Simulation summary

* BaAlSiH (P3̄m1): r2SCAN density 3.75 g/cm³, energy above competing phases 11 meV/atom, cohesive energy 3.69 eV/atom
* tetragonal lead tungsten oxide: r2SCAN density 8.36 g/cm³, energy above competing phases -66 meV/atom, cohesive energy 5.78 eV/atom; vs experiment: density = 8.28 g/cm³ (tetragonal)
* K₂Te (dipotassium telluride) (P6₃/mmc): r2SCAN density 3.02 g/cm³, energy above competing phases 38 meV/atom, cohesive energy 2.51 eV/atom; vs experiment: K2Te (Fm-3m): cohesive energy = 2.52 eV per atom (heats of formation); K2Te (fluorite, Fm-3m): density = 2.52 g/cm³ (pycnometric)
* Ta₂NbBr₂Cl₅ (C2/m): r2SCAN+rVV10 density 5.58 g/cm³, energy above competing phases 65 meV/atom, cohesive energy 4.66 eV/atom
* AlHfF₇ (P2₁): r2SCAN density 5.39 g/cm³, energy above competing phases 15 meV/atom, cohesive energy 5.76 eV/atom
* CsSrCl3 (Imma): r2SCAN+rVV10 density 3.12 g/cm³, energy above competing phases 22 meV/atom, cohesive energy 4.02 eV/atom
* TiFeNi₂ (P6₃/mmc): r2SCAN density 7.79 g/cm³, cohesive energy 4.93 eV/atom, states at Fermi level 0.651 per eV per atom
* Y₂Ni₂In (Immm): r2SCAN density 6.83 g/cm³, cohesive energy 4.48 eV/atom, states at Fermi level 0.68 per eV per atom
* YAlO3 (Pnma): r2SCAN density 5.35 g/cm³, cohesive energy 6.89 eV/atom; vs experiment: density = 5.35 g/cm³ (orthorhombic, single crystal, undoped)
* MgCl2 (Pbcn): vdW-DF-cx density 2.47 g/cm³, energy above competing phases 31 meV/atom; vs experiment: MgCl2 (chloromagnesite, R-3m): density = 2.333 g/cm³ (X-ray)
* NiMnF4 (I4/mcm): r2SCAN+U density 4.67 g/cm³, energy above competing phases 95 meV/atom
* Sr₃BrClF₄ (Cmmm): PBE density 4.20 g/cm³, energy above competing phases 7 meV/atom, cohesive energy 4.78 eV/atom
* Zn₂Mn₃Si₅N₁₀ (Cm): r2SCAN density 4.54 g/cm³, energy above competing phases 60 meV/atom, cohesive energy 5.14 eV/atom
* K₂COS₂·2H₂O (P1): r2SCAN density 1.87 g/cm³, energy above competing phases 52 meV/atom, cohesive energy 3.82 eV/atom
* ZrBr (zirconium(I) bromide) (P3̄m1): r2SCAN+rVV10 density 5.76 g/cm³, energy above competing phases 87 meV/atom, cohesive energy 4.83 eV/atom, states at Fermi level 0.43 per eV per atom
* PdCl2 (P42/nmc): r2SCAN+rVV10 density 4.28 g/cm³, energy above competing phases 394 meV/atom, cohesive energy 2.67 eV/atom; vs experiment: PdCl2 (phase not stated): density = 4 g/cm³ (291 K), cohesive energy = 2.83 eV per atom (heats of formation)
* B2 YIn: PBE density 6.33 g/cm³, energy above competing phases -20 meV/atom, cohesive energy 3.76 eV/atom, states at Fermi level 0.54 per eV per atom
* TiCuB (Cmcm): PBE density 6.16 g/cm³, energy above competing phases -13 meV/atom, cohesive energy 5.62 eV/atom, states at Fermi level 0.38 per eV per atom
* TiMnP (Pnma): r2SCAN density 5.73 g/cm³, energy above competing phases -90 meV/atom, cohesive energy 4.83 eV/atom, states at Fermi level 0.21 per eV per atom
* YNbPd₂Sn₂ (I4̄2d): r2SCAN density 8.05 g/cm³, energy above competing phases 15 meV/atom, cohesive energy 4.89 eV/atom
* half-Heusler yttrium platinum bismuth: r2SCAN density 10.87 g/cm³, energy above competing phases -183 meV/atom, cohesive energy 5.20 eV/atom, states at Fermi level 0.01 per eV per atom
* Na₂TiO₃ (C2/c): r2SCAN density 2.96 g/cm³, energy above competing phases -19 meV/atom, cohesive energy 5.22 eV/atom; vs experiment: Na2TiO3 (phase not stated): density = 3.19 g/cm³
* CsSnBr3 (P-1): r2SCAN+rVV10 density 4.35 g/cm³, cohesive energy 3.09 eV/atom
* SrLa₂Pt₃Bi₄ (I4̄2d): r2SCAN density 10.96 g/cm³, energy above competing phases 60 meV/atom, cohesive energy 4.50 eV/atom, states at Fermi level 0.99 per eV per atom